Relaxed structures from a DFT study of the reaction NbCl5* → NbCl4* + Cl* on Si-terminated NbSi2(10-12) precovered with 16.9 Nb per nm²

They can include metastable forms and reference structures, such as a clean host or a free molecule. Learned potentials proposed many of the starting structures, and made any amorphous part.

A slab (Nb53Si60), relaxed in rev-vdW-DF2 with the first 45 atoms held:
113
Lattice="14.3393 0 0 -4.658 10.7008 0 0 0 27.5" pbc="T T F"
Si 10.837 1.617 6
Si 6.56 2.243 6.037
Si -0.275 5.184 6
Si 9.787 5.81 6.037
Si 2.952 8.751 6
Si -1.325 9.377 6.037
Si 13.782 0.504 6.487
Si 2.67 4.071 6.487
Si 5.897 7.638 6.487
Nb 8.364 0.541 6.881
Si 4.105 1.081 6.863
Nb 11.592 4.108 6.881
Si 7.332 4.648 6.863
Nb 0.479 7.674 6.881
Si 10.559 8.215 6.863
Nb 0.284 2.986 7.313
Nb 3.511 6.553 7.313
Nb 6.738 10.12 7.313
Nb 1.702 0.082 7.744
Nb 4.929 3.648 7.744
Nb 8.156 7.215 7.744
Si 9.119 3.031 7.763
Si -1.993 6.598 7.763
Si 1.234 10.165 7.763
Si 12.238 1.901 8.138
Si 1.126 5.468 8.138
Si 4.353 9.035 8.138
Si 6.803 2.023 8.588
Si 2.526 2.649 8.626
Si 10.03 5.59 8.588
Si 5.753 6.216 8.626
Si -1.082 9.157 8.588
Si 8.981 9.783 8.626
Si 9.748 0.911 9.076
Si -1.364 4.478 9.076
Si 1.863 8.045 9.076
Nb 4.331 0.947 9.47
Si 0.071 1.487 9.451
Nb 7.558 4.514 9.47
Si 3.298 5.054 9.451
Nb 10.785 8.081 9.47
Si 6.525 8.621 9.451
Nb 10.589 3.393 9.901
Nb -0.523 6.96 9.901
Nb 2.704 10.526 9.901
Nb 0.892 4.036 10.337
Nb 4.127 7.615 10.348
Nb 12.007 0.466 10.37
Si 5.083 3.429 10.362
Si 8.302 7.005 10.356
Si -2.812 10.557 10.352
Si 8.192 2.302 10.696
Si 11.424 5.873 10.691
Si 0.309 9.44 10.697
Si 2.776 2.429 11.23
Si 12.864 2.99 11.196
Si 6.001 5.995 11.207
Si 1.753 6.577 11.15
Si 9.229 9.532 11.219
Si 4.953 10.142 11.213
Si 5.697 1.281 11.649
Si 8.969 4.836 11.599
Si -2.168 8.376 11.652
Si 10.312 1.938 12.045
Si -0.791 5.501 12.017
Si 2.453 9.058 12.025
Nb 3.543 4.906 12.107
Nb 6.768 8.484 12.137
Nb 0.333 1.358 12.167
Nb 6.629 3.766 12.416
Nb 3.348 0.157 12.465
Nb 9.813 7.277 12.476
Nb 7.965 0.884 12.826
Nb 11.243 4.395 12.792
Nb 0.123 7.933 12.762
Si 1.099 3.962 12.92
Si 12.139 0.316 12.972
Si 4.233 7.381 12.979
Si 7.029 6.295 13.536
Si -4.024 9.8 13.468
Si 3.383 2.712 13.711
Si 1.956 6.53 13.744
Si 12.875 2.802 13.833
Si 4.964 9.976 13.798
Nb 8.946 4.737 14.231
Nb 5.51 1.331 14.302
Nb -2.165 8.244 14.332
Nb 10.382 1.836 14.597
Nb -0.643 5.39 14.55
Nb 2.547 9.069 14.578
Si -0.092 9.693 14.581
Si 7.596 2.714 14.697
Si 10.977 6.129 14.72
Nb 5.235 4.465 14.752
Nb 2.381 0.5 15.025
Nb 8.81 7.83 14.958
Nb 13.616 0.657 15.066
Nb 0.711 2.77 15.149
Nb 5.57 7.822 15.103
Nb 2.376 4.654 15.281
Nb 6.894 10.001 15.407
Nb 11.559 3.922 15.942
Nb 0.578 7.558 15.923
Nb 8.189 0.543 15.964
Nb 3.549 6.686 16.012
Nb 7.199 5.601 16.216
Nb 3.861 2.335 16.386
Nb -1.827 6.552 16.75
Nb 0.951 10.553 16.7
Nb 9.042 3.262 16.79
Nb -1.523 9.233 16.8
Nb 6.293 2.718 16.924
Nb 9.632 5.974 16.935
